{"compound": "hydroxylated monoclinic HfO₂(-111) surface (2.3 terminal OH/nm², 2.3 bridging OH/nm²)", "system": "surface Hf atom (bonded to 6 O, and to N of the adsorbate; 1.8 Å below the adsorbate-free surface's top heavy atom; one of 2 alike) beside the adsorbed product of the step O-Hf(NMe2)3* + H2O → O-Hf(NMe2)2(OH)* + HNMe2 (earlier: Hf(NMe2)4 binds at O-H and loses NMe2 as HNMe2), coverage 0.76 per nm²", "method": "r2SCAN+rVV10", "remark": "the product may have lower forms", "distance from Hf to its nearest bonded O neighbour [Å]": 2.08, "Hf-O bond length (max) [Å]": 2.28, "Hf(surface)-N(adsorbate) bond distance [Å]": 2.37}